Computed values

[r2SCAN+D4] lithium cadmium borate(001) slab (P-1), 16.5 Å film: valence band maximum below the vacuum level = 6.20 eV